DFT results

r2SCAN on HSE06 geometries predicts that the Mn-P pair (Mn_Ga–P_N) in gallium nitride (GaN) (charge 0, spin 2, about C3v symmetry, nucleus: Mn with 3 N at 1.99 Å and 1 P at 2.24 Å, part of the defect and with the most spin) (remark: transition-metal guests' couplings missed their lab check; the orbital term is left out, and may be large) has an isotropic hyperfine constant a of ⁵⁵Mn of -54.5 MHz and an A_aniso(⁵⁵Mn) (A∥ = A_iso + 2A_aniso) of -26.4 MHz.